First-principles data

Calculations on a neutral N-site vacancy (site 3 of 4) in ScIn6AlN8 (scandium indium aluminum nitride) in C2/m (relative to the pure elements, supercell of 32 atoms) with hybrid DFT (HSE06) (remark: doubtful: it includes the strain energy of another functional's geometry) yield a formation energy E_f of 2.7 eV.